Computed values

AsH2K (space group P21/m) was studied in r2SCAN+rVV10, where its E_f equals -0.29 eV per atom.
Within r2SCAN meta-GGA, magnesium nickel boride (MgNi2B2) (space group I4/mmm) is found to have an E_f of -0.27 eV per atom.
GePdS (space group Pbca) was studied in r2SCAN meta-GGA, where its E_f equals -0.47 eV per atom.
Within r2SCAN meta-GGA, RaSi (space group Cmcm) is found to have an E_f of -0.35 eV per atom.